mBEEF predicts that the Ag_Ti defect (site 2 of 3) in Ni₆Ti₅Mg [No. 12] (1 in 10) has an electronic DOS in a window of about ±0.4 eV centered on the Fermi energy of 0.811 states/eV per atom.
DFT-LDA gives Sn₃Y₂La₃ [No. 193] an electronic DOS in a window of about ±0.4 eV centered on the Fermi energy of 0.953 states/eV per atom.
r2SCAN meta-GGA predicts that the La_Y defect (15-fold site) in Sn₃Y₅ [No. 193] (1 in 20) has an electronic DOS in a window of about ±0.4 eV centered on the Fermi energy of 0.605 states/eV per atom.
GGA-PBEsol predicts that Zn₅CuIr₂ [No. 139] (remark: doubtful) has an electronic DOS in a window of about ±0.4 eV centered on the Fermi energy of 0.343 states/eV per atom.
GGA-PBEsol gives NiCo₂W [No. 139] an electronic DOS in a window of about ±0.4 eV centered on the Fermi energy of 1.154 states/eV per atom, a Voigt–Reuss–Hill shear modulus of 135.6 GPa, an E_VRH of 353.0 GPa, an elastic modulus C11 of 406.9 GPa, an elastic modulus C12 of 240.2 GPa and an elastic modulus C13 of 238.4 GPa.
GGA-PBEsol predicts that the V_Ir× defect (site 4 of 4) in PtIr₉W₂ [No. 123] (48-atom cell) has an electronic DOS in a window of about ±0.4 eV centered on the Fermi energy of 0.697 states/eV per atom.
r2SCAN meta-GGA gives Al₂RhZr₆ [No. 189] an electronic DOS in a window of about ±0.4 eV centered on the Fermi energy of 0.959 states/eV per atom.
r2SCAN+rVV10 gives the In_Mg defect (next to 1 Ir and 8 Mg) in IrMg₆ [No. 63] (1 in 36) an electronic DOS in a window of about ±0.4 eV centered on the Fermi energy of 0.416 states/eV per atom.
HSE06 hybrid DFT predicts that the Znᵢ× defect in In₅ZnTe₈ [No. 5] (28-atom cell) (remark: doubtful: a reported test of magnetic order or of stability may not show what is said of it) has an electronic DOS in a window of about ±0.4 eV centered on the Fermi energy of 0.056 states/eV per atom.
r2SCAN+rVV10 gives Cu₇Cr [No. 225] an electronic DOS in a window of about ±0.4 eV centered on the Fermi energy of 0.324 states/eV per atom, a spin polarization around the Fermi energy of -8.72 % and a maximum site-projected spin moment of 3.534 μB.
SG4 predicts that the Mg_Zn defect (6-fold site) in Zn₂Sc [No. 194] (1 in 24) has an electronic DOS in a window of about ±0.4 eV centered on the Fermi energy of 0.859 states/eV per atom.
r2SCAN+D3(BJ) predicts that the Scᵢ× defect in Sc₄GeSe₃ [No. 139] (32-atom cell) has an electronic DOS in a window of about ±0.4 eV centered on the Fermi energy of 0.444 states/eV per atom.
HSE06 hybrid DFT gives Zr₈C₅N₃ [No. 166] an electronic DOS in a window of about ±0.4 eV centered on the Fermi energy of 0.186 states/eV per atom.
GGA-PBEsol gives a neutral Bi vacancy in AuNiBi [F-43m] (24-atom cell) an electronic DOS in a window of about ±0.4 eV centered on the Fermi energy of 0.660 states/eV per atom.
GGA-PBEsol gives the Si_Al defect (site 1 of 2) in Al₃Ir [No. 62] (1 in 24) an electronic DOS in a window of about ±0.4 eV centered on the Fermi energy of 0.272 states/eV per atom.
GGA-PBEsol gives Se substituting for Sc in rock-salt ScN [Fm-3m] (1 in 27) an electronic DOS in a window of about ±0.4 eV centered on the Fermi energy of 0.063 states/eV per atom.
GGA-PBEsol gives the Zr_Fe defect in iron monoboride [No. 63] (1 in 12) an electronic DOS in a window of about ±0.4 eV centered on the Fermi energy of 0.731 states/eV per atom, a spin polarization around the Fermi energy of -39.78 %, a net magnetic moment of the simulation cell (spin only) of 10.69 μB and a maximum site-projected spin moment of 1.237 μB.
r2SCAN meta-GGA predicts that Ir₅Mg₂B₂As [No. 127] has an electronic DOS in a window of about ±0.4 eV centered on the Fermi energy of 0.238 states/eV per atom.
HSE06 hybrid DFT gives the Pb_Zr defect in 1T-zirconium ditelluride [No. 164] (11.1% Pb) an electronic DOS in a window of about ±0.4 eV centered on the Fermi energy of 0.283 states/eV per atom.
GGA-PBEsol gives the Ba_Sr defect in AuCa₂Sr₂ [No. 12] (1 in 12) (remark: doubtful: the cells may differ in a second way, such as a distortion that only some of them made, so their differences needn't come from the stated change) an electronic DOS in a window of about ±0.4 eV centered on the Fermi energy of 1.069 states/eV per atom.
r2SCAN+rVV10+SOC predicts that B2 nickel monoaluminide [No. 221] has an electronic DOS in a window of about ±0.4 eV centered on the Fermi energy of 0.434 states/eV per atom.
GGA-PBEsol gives a vanadium-for-Ti substitution (site 2 of 2) in In₂Ti₃Se₆ [No. 12] (1 in 9) an electronic DOS in a window of about ±0.4 eV centered on the Fermi energy of 0.544 states/eV per atom, a spin polarization around the Fermi energy of 1.98 %, a net magnetic moment of the simulation cell (spin only) of 1.935 μB and a maximum site-projected spin moment of 1.658 μB.
GGA-PBEsol predicts that Ni substituting for Zn in HfZn3Ga3 [R-3m] (8.33% Ni) has an electronic DOS in a window of about ±0.4 eV centered on the Fermi energy of 0.381 states/eV per atom.
HSE06 hybrid DFT gives the Y_Hf defect in Nb₂HfC₂ [No. 12] (1 in 7) an electronic DOS in a window of about ±0.4 eV centered on the Fermi energy of 0.263 states/eV per atom.